DFT results

With RPBE on r2SCAN geometries, we obtain for substitutional Nb on the Ru site in amorphous Ru₇₂B₂₈ (mean over sites) (remark: the same calculation in r2SCAN missed its lab check; a learned potential made the glass; some hops differ from the host atom's; only 2 sites gave a value; sites were chosen for an easy hop of the host's atom) an activation energy of the vacancy hop relative to Ru's own (barrier difference less binding) of -0.57 eV.

With DFT-r2SCAN, we obtain for V_O defect in the interface region of Al₂O₃ on Al₀.₂₅Ga₀.₇₅N(0001) (0.8 Å into the amorphous Al2O3 from interface 1, the Ga face, (0001), of Al0.25Ga0.75N against Al2O3, at a site bonded to 2 Al + 1 Ga) (remark: one site in one model; a lower structure may be missing; the same calculation in HSE06 missed its lab check) an effective correlation energy U (charge +1) of -0.08 eV.